First-principles data

* Mg2VO3 [P-3m1]: G0W0@HSE06 minimum spin-conserving direct band gap (HSE06+G0W0) 4.11 eV, spin splitting of the conduction band edge (HSE06+G0W0) 0.00 eV, bandgap from single-shot GW on top of HSE06 3.85 eV, valence band edge spin splitting (HSE06+G0W0) 0.00 eV
* VB2O4 [C2/c]: G0W0@HSE06 minimum spin-conserving direct band gap (HSE06+G0W0) 6.13 eV, spin splitting of the conduction band edge (HSE06+G0W0) 0.00 eV, bandgap from single-shot GW on top of HSE06 6.11 eV, valence band edge spin splitting (HSE06+G0W0) 0.00 eV
* NiO [Fm-3m]: G0W0@HSE06 minimum spin-conserving direct band gap (HSE06+G0W0) 5.37 eV, spin splitting of the conduction band edge (HSE06+G0W0) 0.00 eV, bandgap from single-shot GW on top of HSE06 5.00 eV, valence band edge spin splitting (HSE06+G0W0) 0.00 eV; vs measured: band gap 3.6 eV (direct)
* HfV2O6 [C2/m]: G0W0@HSE06 minimum spin-conserving direct band gap (HSE06+G0W0) 3.45 eV, spin splitting of the conduction band edge (HSE06+G0W0) 0.00 eV, bandgap from single-shot GW on top of HSE06 3.40 eV, valence band edge spin splitting (HSE06+G0W0) 0.00 eV
* wurtzite CoO [P63mc]: G0W0@HSE06 minimum spin-conserving direct band gap (HSE06+G0W0) 2.56 eV, spin splitting of the conduction band edge (HSE06+G0W0) 0.00 eV, bandgap from single-shot GW on top of HSE06 2.56 eV, valence band edge spin splitting (HSE06+G0W0) 0.00 eV
* CrHfF6 [I4/mmm]: G0W0@HSE06 minimum spin-conserving direct band gap (HSE06+G0W0) 6.71 eV, spin splitting of the conduction band edge (HSE06+G0W0) 0.00 eV, bandgap from single-shot GW on top of HSE06 6.40 eV, valence band edge spin splitting (HSE06+G0W0) 0.00 eV
* Cs2Cu3NiF10 [P-1]: G0W0@HSE06 minimum spin-conserving direct band gap (HSE06+G0W0) 6.35 eV, spin splitting of the conduction band edge (HSE06+G0W0) 1.70 eV, bandgap from single-shot GW on top of HSE06 6.31 eV, valence band edge spin splitting (HSE06+G0W0) 0.03 eV
* CaV2O5 [Pmmn]: G0W0@HSE06 minimum spin-conserving direct band gap (HSE06+G0W0) 4.00 eV, spin splitting of the conduction band edge (HSE06+G0W0) 0.00 eV, bandgap from single-shot GW on top of HSE06 4.00 eV, valence band edge spin splitting (HSE06+G0W0) 0.00 eV
* Sc3VO6 [R-3]: G0W0@HSE06 minimum spin-conserving direct band gap (HSE06+G0W0) 3.54 eV, spin splitting of the conduction band edge (HSE06+G0W0) 0.98 eV, bandgap from single-shot GW on top of HSE06 3.51 eV, valence band edge spin splitting (HSE06+G0W0) 2.74 eV
* TiVO4 [C2221]: G0W0@HSE06 minimum spin-conserving direct band gap (HSE06+G0W0) 1.62 eV, spin splitting of the conduction band edge (HSE06+G0W0) 0.64 eV, bandgap from single-shot GW on top of HSE06 1.62 eV, valence band edge spin splitting (HSE06+G0W0) 1.59 eV
* SrV4O8 [C2/m]: G0W0@HSE06 minimum spin-conserving direct band gap (HSE06+G0W0) 2.30 eV, spin splitting of the conduction band edge (HSE06+G0W0) 0.37 eV, bandgap from single-shot GW on top of HSE06 2.28 eV, valence band edge spin splitting (HSE06+G0W0) 2.82 eV
* TaMoO5 [C2/c]: G0W0@HSE06 minimum spin-conserving direct band gap (HSE06+G0W0) 1.82 eV, spin splitting of the conduction band edge (HSE06+G0W0) 0.29 eV, bandgap from single-shot GW on top of HSE06 1.76 eV, valence band edge spin splitting (HSE06+G0W0) 1.35 eV